With r²SCAN and HSE06, we obtain for CuO12P4Zn (space group C2/c) a highest polar LO phonon frequency of 1369 1/cm.
Calculations on GeIrP (space group Pmn21) (at 300 K) with r²SCAN yield a single-grain lattice thermal conductivity κ_l (a axis, 100 nm grain) of 16 W/mK, a lattice thermal conductivity along the b axis within a single 100 nm grain of 12 W/mK and a lattice thermal conductivity along the c axis within a single 100 nm grain of 13 W/mK.
With r²SCAN+U, we obtain for Ni2O4Si olivine (at 300 K) a phonon thermal conductivity of 12 W/mK, an isotopically pure lattice thermal conductivity of 13 W/mK, a polycrystalline lattice thermal conductivity (100 nm grain size) of 7.1 W/mK, a phonon thermal diffusivity of 4.3 mm²/s, an isochoric heat capacity per unit volume of 2.86 MJ/(m³ K) and a heat-capacity-weighted anharmonic linewidth (% of frequency) of 1.3.
With r²SCAN, we obtain for YCoGe (space group Pnma) (remark: without LO-TO splitting) a highest Γ-point phonon frequency of 242 1/cm.